Computed values

DFT-PBEsol gives BaCa$_2$F$_6$(10$\bar{1}$0) surface (space group P$\bar{3}$m1, No. 164) (3.5 Å thick) an ionization potential (IP) of 7.90 eV.